Simulation summary

At the DFT-PBEsol level, Zn4TeSe2S (P-42m) shows a CBM effective mass of 0.11 m_e.

According to r2SCAN+D3(BJ), Cu$_{2}$WP$_{2}$Cl$_{2}$ (#42) has a CBM effective mass of 1.19 m_e.

At the rev-vdW-DF2 level, ordered Sn$_{0.5}$Ge$_{0.5}$S$_{0.5}$Se$_{0.5}$ (#11) shows a CBM effective mass of 0.22 m_e.

According to rev-vdW-DF2, ordered GeS$_{0.5}$Se$_{0.5}$ (#11) has a CBM effective mass of 0.26 m_e.

At the DFT-PBE level, HfSiC$_{2}$ (#160) (remark: doubtful) shows a CBM effective mass of 0.44 m_e.

At the DFT-PBE level, YScP2O8 (I-4m2) shows a CBM effective mass of 3.23 m_e.

At the DFT-PBEsol level, Sn$_{2}$SeO$_{3}$ (#166) shows a CBM effective mass of 0.26 m_e.

According to DFT-r2SCAN, ordered Sn$_{0.375}$Si$_{0.625}$ (#6) has a CBM effective mass of 0.20 m_e.

According to rVV10, a 2D sheet of Sb$_{6}$SSe$_{4}$Te$_{4}$ (#8) (2L) has a CBM effective mass of 0.10 m_e.

According to PBE+D3(BJ), ScBiSb$_{2}$Te$_{6}$ (#6) (remark: doubtful) has a CBM effective mass of 0.26 m_e.

At the r2SCAN+rVV10 level, SnPb3Te4 (Pm-3m) (remark: doubtful: the gap is so narrow that the bands may be inverted) shows a CBM effective mass of 0.09 m_e.

According to SCAN, ordered Si$_{0.5}$Ge$_{1.5}$N$_{2}$O (#1) has a CBM effective mass of 0.37 m_e.

At the DFT-PBE level, half-Heusler TiNiSi shows a CBM effective mass of 0.89 m_e.

According to DFT-r2SCAN, wurtz-stannite Cu$_{2}$MnSiS$_{4}$ has a CBM effective mass of 1.16 m_e.

At the DFT-r2SCAN level, H5P3O10 (P-1) shows a CBM effective mass of 0.52 m_e.

At the rev-vdW-DF2 level, a 2D sheet of Bi$_{3}$SbTe$_{6}$ (#6) (thickness 1 layer) shows a CBM effective mass of 0.09 m_e.

According to r2SCAN+D4, ordered In$_{0.5}$Ga$_{0.5}$S$_{0.5}$Se$_{0.5}$ (#160) has a CBM effective mass of 0.14 m_e.

At the DFT (LDA) level, a 2D sheet of Sn$_{2}$GeS$_{2}$Se$_{4}$ (#8) (2L) (remark: doubtful: the gap is so narrow that the bands may be inverted) shows a CBM effective mass of 0.31 m_e.

At the DFT (LDA) level, a sheet of beta-GaS (P63/mmc) (4 layers) (remark: doubtful) shows a CBM effective mass of 0.19 m_e.

At the GLLB-SC level, MoSeTe (#12) shows a CBM effective mass of 0.58 m_e.

According to DFT (LDA), a 2D sheet of In$_{5}$GaTe$_{2}$Se$_{4}$ (#8) (2L) has a CBM effective mass of 0.14 m_e.

According to DFT-PBEsol, HfZrTiSiO$_{8}$ (#119) has a CBM effective mass of 1.57 m_e.

According to DFT-PBEsol, Cd2SeS (P-4m2) has a CBM effective mass of 0.07 m_e.

According to rSCAN, ordered Cs$_{0.5}$K$_{0.5}$F (#123) has a CBM effective mass of 0.49 m_e.